{"compound": "Au2InSbSn", "space_group": "P3m1", "method": "r2SCAN+SOC", "average DOS within approximately ±0.2 eV of the Fermi level [states/eV per atom]": 0.430}
{"compound": "MgAg3", "space_group": "P63/mmc", "system": "on the lattice of PdAg3", "method": "LDA", "average DOS within approximately ±0.2 eV of the Fermi level [states/eV per atom]": 0.256}
{"compound": "MgN2Ti", "space_group": "R-3m", "system": "P = 3 GPa", "method": "HSE06", "calculated smallest direct gap [eV]": 2.608}
{"compound": "La2Pd2Sn", "space_group": "Immm", "method": "PET-OMat-S (machine-learned potential)", "atomic volume [Å3/atom]": 24.8}